First-principles data

Calculations on PdH2S4O14 in No. 14 with HSE06 yield an electronic part of the relative permittivity (ε_el) of 2.64, a refractive index n of 1.63, a double refraction of 0.035, an electronic zero-frequency reflectivity R(0) of 0.057 and an electronic polarisability of 21.3 Å³ per formula unit.
Calculations on Cr4CoNiS8 in No. 216 with r2SCAN+U and HSE06 yield an electronic part of the relative permittivity (ε_el) of 8.27, a vibrational part of the static dielectric constant of 2.39, a refractive index n of 2.88, a double refraction of 0.000, an electronic zero-frequency reflectivity R(0) of 0.234 and an electronic polarisability of 42.0 Å³ per formula unit.
With r2SCAN and HSE06, we obtain for CuS2O7 in No. 2 an electronic part of the relative permittivity (ε_el) of 2.47, a vibrational part of the static dielectric constant of 2.78, a refractive index n of 1.57, a double refraction of 0.086, an electronic zero-frequency reflectivity R(0) of 0.050 and an electronic polarisability of 10.7 Å³ per formula unit.
Calculations on GaLiRb2F6 in No. 166 with HSE06 yield an electronic part of the relative permittivity (ε_el) of 2.10, a refractive index n of 1.45, a double refraction of 0.001, an electronic zero-frequency reflectivity R(0) of 0.034 and an electronic polarisability of 8.96 Å³ per formula unit.
With HSE06, we obtain for AgNd3SiS7 in No. 173 an electronic part of the relative permittivity (ε_el) of 6.42, a refractive index n of 2.53, a double refraction of 0.024, an electronic zero-frequency reflectivity R(0) of 0.188 and an electronic polarisability of 40.9 Å³ per formula unit.
Calculations on La3SbS6 in Cmc21 with HSE06 yield an electronic part of the relative permittivity (ε_el) of 6.58, a refractive index n of 2.57, a double refraction of 0.279, an electronic zero-frequency reflectivity R(0) of 0.193 and an electronic polarisability of 42.1 Å³ per formula unit.
With HSE06, we obtain for Mn3Cs2Te4 in No. 72 an electronic part of the relative permittivity (ε_el) of 5.13, a refractive index n of 2.27, a double refraction of 0.131, an electronic zero-frequency reflectivity R(0) of 0.150 and an electronic polarisability of 43.2 Å³ per formula unit.
With r²SCAN, we obtain for Zn2(SeO4)(TeO3) in P21 an electronic part of the relative permittivity (ε_el) of 3.49, a vibrational part of the static dielectric constant of 6.45, a refractive index n of 1.87, a double refraction of 0.075, an electronic zero-frequency reflectivity R(0) of 0.092 and an electronic polarisability of 16.2 Å³ per formula unit.
Calculations on NaAgZr2F11 in P-1 with HSE06 yield an electronic part of the relative permittivity (ε_el) of 2.26, a refractive index n of 1.50, a double refraction of 0.074, an electronic zero-frequency reflectivity R(0) of 0.041 and an electronic polarisability of 15.9 Å³ per formula unit.
With HSE06, we obtain for K3NpMo2O10 in P-1 an electronic part of the relative permittivity (ε_el) of 2.83, a refractive index n of 1.68, a double refraction of 0.052, an electronic zero-frequency reflectivity R(0) of 0.065 and an electronic polarisability of 25.5 Å³ per formula unit.
With HSE06, we obtain for NaCsGeF6 in No. 57 an electronic part of the relative permittivity (ε_el) of 1.97, a refractive index n of 1.40, a double refraction of 0.005, an electronic zero-frequency reflectivity R(0) of 0.028 and an electronic polarisability of 8.39 Å³ per formula unit.
With HSE06, we obtain for Ba2CoMoO6 in Fm-3m an electronic part of the relative permittivity (ε_el) of 4.94, a refractive index n of 2.22, a double refraction of 0.000, an electronic zero-frequency reflectivity R(0) of 0.144 and an electronic polarisability of 18.0 Å³ per formula unit.
Calculations on Nd2O4 in No. 12 with HSE06 yield an electronic part of the relative permittivity (ε_el) of 3.80, a refractive index n of 1.95, a double refraction of 0.075, an electronic zero-frequency reflectivity R(0) of 0.104 and an electronic polarisability of 10.1 Å³ per formula unit.
Calculations on CaTeF6 in No. 225 with r²SCAN (remark: has imaginary modes) yield an electronic part of the relative permittivity (ε_el) of 2.12, a vibrational part of the static dielectric constant of 4.51, a refractive index n of 1.46, a double refraction of 0.000, an electronic zero-frequency reflectivity R(0) of 0.035 and an electronic polarisability of 10.6 Å³ per formula unit.
With HSE06, we obtain for MoInBaF6 in No. 147 an electronic part of the relative permittivity (ε_el) of 2.87, a refractive index n of 1.69, a double refraction of 0.053, an electronic zero-frequency reflectivity R(0) of 0.066 and an electronic polarisability of 14.6 Å³ per formula unit.
Calculations on K3TmP2O8 in No. 11 with HSE06 yield an electronic part of the relative permittivity (ε_el) of 2.62, a refractive index n of 1.62, a double refraction of 0.038, an electronic zero-frequency reflectivity R(0) of 0.056 and an electronic polarisability of 16.0 Å³ per formula unit.